Q: What does MACE-MPA-0 (machine-learned potential) give for Si3C2Sn in P3m1 (+1.5% (0001) biaxial strain, out-of-plane dimension fixed)?
A: The energy relative to the unstrained cell is 4.957 meV/atom and the mean in-plane stress, positive in tension is 3.322 GPa.

Task: estimate the MACE-MPA-0 (machine-learned potential) result for Au2Cr in I4/mmm (+2.4% axial strain along [001] at fixed cross-section).
Answer: energy relative to the unstrained cell 5.441 meV/atom and uniaxial stress, positive in tension 3.898 GPa

Task: estimate the DFT (r2SCAN) result for YHf2Al4 in I4/mmm (-1.6% biaxial strain in the (001) plane).
Answer: energy relative to the unstrained cell 7.015 meV/atom and mean in-plane stress, positive in tension -3.391 GPa

Task: estimate the DFT (r2SCAN) result for H-type lanthanum pyrosilicate (+1.6% axial strain along [010] at fixed cross-section).
Answer: energy relative to the unstrained cell 1.785 meV/atom and uniaxial stress, positive in tension 2.647 GPa